Simulation summary

Calculations on a nanosheet of GeBi2Te4 with DFT-HSE06 yield a computed electronic band gap of 0.64 eV.